Simulation summary

crystal  space group  theory  remark  result
Ge1 In1 La1 S4  P21  r2SCAN+rVV10 and r2SCAN  signs depend on the cell's orientation  e34 component of the piezoelectric stress tensor -0.01 C m⁻²; e36 component of the piezoelectric stress tensor -0.10 C m⁻²
MgNiPdF6  P42nm  r2SCAN+U and HSE06  signs depend on the cell's orientation  e15 component of the piezoelectric stress tensor 0.00 C m⁻²; e31 component of the piezoelectric stress tensor -0.02 C m⁻²; e33 component of the piezoelectric stress tensor 0.02 C m⁻²